First-principles data

V_O + H near the SiO2/Si(001) interface (0.5 Å from interface 1 on the amorphous SiO2 side) was studied in r²SCAN (remark: one site in one model; not checked against measurements), where its H binding energy (positive if bound) relative to interstitial H 2.3 Å into amorphous SiO2, Fermi level at the VBM of Si equals 0.89 eV and its Eb (>0 bound) vs. interstitial H at 2.3 Å in a-SiO2, EF at Si mid-gap equals 0.75 eV.